A nearest-neighbor C$_{\mathrm{i}}$–Ge$_{\mathrm{Si}}$ pair in Si (charge +1, spin 1/2, about Cs symmetry, nucleus: Si with 1 C at 1.77 Å and 2 Si at 2.29 Å, 1.77 Å from the atom with the most spin) was studied in HSE (remark: sensitive to the k-mesh), where its net spin on the atom (in its Voronoi cell) equals 0.009 electrons, its net s spin on the atom (in its PAW sphere) equals -0.004 electrons, its net p spin on the atom (in its PAW sphere) equals -0.011 electrons and its net d spin on the atom (in its PAW sphere) equals 0.016 electrons.